Calculated properties

CrNi2Pt8 [C2/m] was studied in DFT-r2SCAN, where its plasma frequency equals 3.93 eV, its Fermi velocity vF (rms) equals 3.19 ×10⁵ m/s, its bulk resistivity × electron mean free path equals 11.7 ×10⁻¹⁶ Ω m², its ωp,min equals 3.66 eV, its maximum plasma energy ħω_p equals 4.19 eV and its resistivity × MFP along the best axis equals 9.69 ×10⁻¹⁶ Ω m².
Cs2Cu2Sb2Se5 [P-1] was studied in r2SCAN+rVV10, where its electron DOS effective mass equals 2.4 m0, its effective conduction band density of states (300 K) equals 9.1e+19 per cm³, its energy difference between the first and second conduction bands equals 0.12 eV, its mh equals 1.4 m0, its hole density-of-states effective mass equals 3.6 m0 and its effective density of states in the valence band at room temperature equals 1.7e+20 per cm³.
MgMn5Cr(PO4)6 [P1] was studied in DFT-HSE06, where its theoretical band-gap energy equals 2.46 eV.
CsCuRuF6 [C2/c] was studied in DFT-r2SCAN, where its CBM effective mass equals 26.00 m0.
B8O [C2/m] was studied in DFT-r2SCAN, where its hole mass 25° off the ab-plane normal equals 0.38 m0, its hole eff. mass (6° from [10−1]) equals 0.72 m0 and its hole effective mass along b equals 0.80 m0.
C6H12K2MnN8O16 [P-1] was studied in r2SCAN+U+rVV10, where its elastic tensor component C24 equals -1.0 GPa, its elastic tensor component C25 equals -4.4 GPa, its elastic tensor component C26 equals -1.6 GPa, its elastic tensor component C34 equals 0.0 GPa, its elastic tensor component C35 equals -6.2 GPa and its elastic tensor component C36 equals 0.1 GPa.
Cm6ReO12 [R-3] was studied in DFT-HSE06, where its theoretical minimum direct band gap equals 1.88 eV.
Within r2SCAN+U+rVV10, C2H14F4N2O2V [P-1] is found to have a ΔE to next VB (same spin) of 0.00 eV and an energy distance to the opposite-spin VBM of 2.46 eV.